r2SCAN+rVV10 gives 4H-SiC(000-1), with one H on each top C atom, after adsorbing 4.1 HF per nm² (0.98 nm² cell) (remark: a rebuilt layer, which a real surface needn't reach; from a provisional projection; on the hexagonally stacked one of this polytype's two terraces) a F-Si ICOHP (avg.), added F attached to 1 Si of -8.82 eV and a ⟨ICOBI⟩(F–Si), added F, CN_Si = 1 of 0.67. r2SCAN+rVV10 gives initially clean Si(111)-(2×2) adatom–rest-atom surface after adsorption of 2.6 F atoms per nm² (1.53 nm² slab cell) (remark: a rebuilt layer, which a real surface needn't reach; from a provisional projection) a F-Si ICOHP (avg.), added F attached to 1 Si of -7.94 eV and a ⟨ICOBI⟩(F–Si), added F, CN_Si = 1 of 0.65.